With DD-RSH-CAM, we obtain for Ga1 Lu1 Na2 S4 (I-4, no. 82) a computed electronic band gap of 5.26 eV.

Calculations on Ba3 O1 Si1 (Imma, no. 74) (6 GPa) with r²SCAN yield a lowest optical phonon frequency at Γ (imaginary shown as negative) of 10.57 cm⁻¹.